Calculated properties

Q: What does r²SCAN give for monoclinic RuZrO$_{4}$ in P2$_{1}$/c, #14?
A: The ρ$_{calc}$ is 6.35 g/cm³, the energy relative to competing phases is 51 meV atom⁻¹, the cohesive energy (E$_{coh}$) is 6.31 eV/atom and the electronic DOS g(E$_{F}$) is 0.23 per eV per atom.

Task: estimate the r2SCAN+rVV10 result for triclinic NbS$_{4}$ in P$\bar{1}$, #2.
Answer: V/N 24 Å³/atom

Task: estimate the r²SCAN result for Sr2MnO3 in Pmn21.
Answer: bulk modulus 94 GPa

Q: What does r²SCAN give for tetragonal TiBaAs$_{2}$ in I$\bar{4}$m2, #119?
A: The V/N is 28 Å³/atom.

Q: What does r2SCAN+rVV10 give for trigonal Bi$_{3}$Pd$_{5}$Sc$_{2}$ in P3m1, #156?
A: The calculated E$_{g}$ is 0.0 eV.

Q: What does r²SCAN give for cubic AlFe$_{10}$B$_{3}$ in Fm$\bar{3}$m, #225?
A: The bulk modulus is 185 GPa.

Task: estimate the r2SCAN+rVV10 result for the (131) surface of MoAgAsS in Pmn21.
Answer: γ$_{surf}$ 1.3 J m-2

Task: estimate the PBEsol result for tetragonal IrOs$_{4}$WSc$_{2}$B$_{2}$ in P4/mbm, #127.
Answer: magnetic moment per atom 0.0 μB/atom